Simulation summary

| Compound | Symmetry | Method | Result |
|---|---|---|---|
| LaNi3P2 | C2/m | r2SCAN meta-GGA | magnetisation 0.030 T; spin polarisation at Fermi level -5 % |
| NiPt6Ag | P4/mmm | r2SCAN meta-GGA | states at Fermi level with spin-orbit coupling 0.85 per eV per atom |